Simulation summary

r²SCAN gives a pair of carbon and oxygen interstitials in Rh in Fm$\bar{3}$m, no. 225 (108-site supercell, 3.33 Å apart, sharing 1 host neighbour, C beside 6 Rh, O beside 4 Rh) a V$_{rel}$(pair) − ΣV_rel(isolated defects) of 0.3 Å³, a maximum displacement d$_{max}$ of the host atoms of 0.29 Å, a Bader charge on C of -0.55 e, a shortest carbon-rhodium distance of 1.94 Å, a Bader charge on O of -0.85 e and a shortest oxygen-rhodium distance of 1.90 Å.